According to optB88-vdW//r2SCAN+rVV10, the reaction OctSH → C8H17S* + H* (by S-H scission; OctSH = 1-octanethiol) on bare tungsten(110) (A = 1.48 nm² per cell) (remark: r2SCAN+rVV10 missed its lab check on barriers; crowded by its periodic images) has an activation energy from the adsorbed state of 0.26 eV and a transition-state energy relative to the separated reactants of -2.04 eV. According to DFT-r2SCAN, gallium incorporated on the lithium sublattice (Ga_Li) in ferroelectric LiNbO3 has an unpaired-spin count for q = +2 of 0.0 and an unpaired-spin count for q = +1 of 1. At the DFT-HSE06 level, interstitial hydrogen complexed with oxygen incorporated on the nitrogen sublattice (H_i–O_N) in wurtzite AlN in P6_3mc, No. 186 (charge +1, spin 1/2, about Cs symmetry, nucleus: Al with 4 N at 1.88 to 1.90 Å, 4.01 Å from the atom with the most spin) (remark: this charge is never the stable one; the isotropic part lacks core polarization) shows a ²⁷Al principal hyperfine constant Aii (smallest in magnitude) of 18.5 MHz, a ²⁷Al principal hyperfine constant Aii (middle in magnitude) of 18.5 MHz and a ²⁷Al principal hyperfine constant Aii (largest in magnitude) of 25.0 MHz. At the DFT-r2SCAN level, an In atom (bonded to 6 O; 2.75 Å from the defect) at interstitial H (charge +1; as a hydroxyl; nearest metals In at 2.4 Å, In at 2.6 Å, In at 2.8 Å, In at 2.9 Å and In at 3.4 Å) in In-Ga-Zn oxide (amorphous, 3:1:2 metal atomic ratio) (remark: such values missed their lab check, which had only other elements; a learned potential made the glass) shows a quadrupole coupling constant C_Q of ¹¹⁵In of -291 MHz and an EFG tensor asymmetry of 0.34. According to rev-vdW-DF2, the band of the bend of CH bonded to two C and Ru (mixed with the C-C stretch of CH bonded to two C and Ru; the highest in wavenumber of 7 such; one mode per cell) at the reacting site after the step aniline → NHPh* + H* (aniline dissociates at a bond to H) on clean (0001) surface of ruthenium (in-plane cell area of 1.0 nm²) (remark: such values missed their lab check in r2SCAN+rVV10; the product may have lower forms) has a harmonic frequency of 1378 cm-1. According to PBEsol ΔSCF on r2SCAN+rVV10 geometries, a C atom (in C4H12N, which has no bond to the surface; bonded to 3 H and C; one of 2 alike) of reacted HNEt2 (turned into C4H12N (with H from the slab, with no bond to the surface)) on α-cristobalite SiO2(101) with 4.9 single silanols per nm² (coverage 0.61 per nm²) (remark: not checked against measurements; other products may be lower) has a core-level C 1s binding-energy shift (relative to C bonded to 3 H and C in gaseous HNEt2) of 0.30 eV. At the harmonic transition-state theory on r2SCAN+rVV10//rev-vdW-DF2 level, the reaction CH4* → CH3* + H* on Al/Ni-terminated NiAl(110) precovered with 8.5 CH3 per nm² (0.94 nm² cell) (remark: the same calculation in rev-vdW-DF2 missed its lab check on clean surfaces' barriers; the barrier may be too high, as the path starts above the reactants' lowest state) shows a lg(k_fwd/s⁻¹) at 200 °C of -13.4, a lg(k_fwd/s⁻¹) at 300 °C of -9.4, a lg(k_fwd/s⁻¹) at 400 °C of -6.5, a log10 kb (s⁻¹ per site, unit coverages) at 300 °C of 6.5 and a decadic logarithm of the reactive sticking coefficient at 300 °C in the absence of blocking by the layer of -21.0. According to r2SCAN + a Boltzmann size-effect model, Ni3Sn in Pmmn ((100) top surface, current in that plane and perpendicular to [001], single crystal with fully diffuse surfaces, with the a axis shorter than b) (remark: not checked against measurements; its bulk resistivity comes from a calculation that missed its lab check) has a line resistivity at 295 K (5 nm CD, aspect ratio 1) of 40.0 micro-ohm cm, a line resistivity at 295 K (10 nm CD, aspect ratio 1) of 24.5 micro-ohm cm and a line resistivity at 295 K (20 nm CD, aspect ratio 1) of 16.6 micro-ohm cm. According to harmonic transition-state theory on r2SCAN+rVV10//rev-vdW-DF2, the reaction Ti(N(CH3)2)2Cl2* → Ti(CH3NCH2)(N(CH3)2)Cl2* + H* on Al-terminated Al3Ti(110) (remark: the same calculation in rev-vdW-DF2 missed its lab check on barriers) has a lg(k_fwd/s⁻¹) at 200 °C of -2.9, a lg(k_fwd/s⁻¹) at 300 °C of -0.1, a lg(k_fwd/s⁻¹) at 400 °C of 1.9, a log10 kb (s⁻¹ per site, unit coverages) at 300 °C of 3.4 and a log10 of the reactive sticking coefficient at 300 °C of -2.2. According to binary-encounter-Bethe (BEB) theory on Hartree-Fock orbitals with an ωB97M-V threshold, gaseous RhCl2(OH) (name: dichloro(hydroxo)rhodium) (remark: not checked against measurements; Hartree-Fock's electronic state may differ from DFT's; a ground state's spin is unsure) has a total electron impact ionisation cross-section at 12 eV of 0.230 Å², a total electron impact ionisation cross-section at 15 eV of 1.31 Å², a total electron impact ionisation cross-section at 20 eV of 3.92 Å², a total electron impact ionisation cross-section at 30 eV of 7.73 Å², a total electron impact ionisation cross-section at 50 eV of 11.1 Å² and a total electron impact ionisation cross-section at 70 eV of 12.0 Å². At the PBEsol ΔSCF on r2SCAN+rVV10 geometries level, a surface Zn atom (bonded to 3 O, and to C of the adsorbate; 1.7 Å below the adsorbate-free surface's top heavy atom) beside intact adsorbed Pt(MeCp)Me3 on bare amorphous InGaZnO4 substrate (θ = 0.86 nm⁻²) (remark: its lab check passed, but had no case like this; one small patch, and a learned potential made the glass) shows a Zn 2p3/2 binding energy shift relative to the substrate peak of 0.23 eV. According to DFT-HSE06, an As dangling bond (backed by one As, one Ga and one In) with added H near the interface of Al2O3 on As-terminated In0.5Ga0.5As(001) (0.9 Å into the In0.5Ga0.5As from its upper (001) interface with Al2O3, arsenic-terminated (interface 1)) (remark: one site in one model; the defect moves or rebonds away from this site; this method missed its lab check) has an isotropic hyperfine coupling constant A_iso of the 75As nucleus with the most spin density, charge state -1 of -31.5 MHz.